Calculated properties

Calculations on SrSi2 [P-3m1] with r2SCAN, from the Fermi surface yield a mean plasma energy ħω_p of 2.99 eV.
Calculations on Sr2CuGeSi2 [Fmmm] with phonons alone in PBEsol, at 300 K yield an electron MFP at room temperature of 11.6 nm.
Calculations on Sc3SnN [Pm-3m] with r2SCAN meta-GGA yield an elastic shear modulus of 83 GPa and a Young's modulus E of 201 GPa.
With Boltzmann equation in r2SCAN, we obtain for CaAl2O4 [P63] (temperature: 600) a Tr(κL)/3 (r2SCAN, T = 600 K) of 1.87 W/m·K, a lowest directional κL at 600 K (r2SCAN, phonon BTE) of 1.85 W/m·K, a κL,max/κL,min at 600 K (r2SCAN, BTE) of 1.03, an average phonon linewidth-to-frequency ratio at 600 K from the Boltzmann transport equation with r2SCAN of 4.94 % and a relative coherence contribution to the lattice thermal conductivity at 600 K (BTE, r2SCAN) of 60.34 %.
Calculations on Pt2S3 [Cmmm] with r2SCAN+D4 yield an elastic shear modulus of 30 GPa and a Young's modulus E of 83 GPa.
Calculations on Bi2GeTe4 [R-3m] with r2SCAN+D4 yield a magnetic moment per atom of 0.00 μ_B/atom.
Calculations on SnGeO4 [I41md] with r2SCAN meta-GGA yield an elastic shear modulus of 107 GPa and a Young's modulus E of 277 GPa.
With r2SCAN+rVV10 with the gap of HSE06, with independent particles, we obtain for ordered InSb0.5As0.5 [I-42d] a k_film(365 nm) of 1.47 and a film n at 365 nm of 3.44.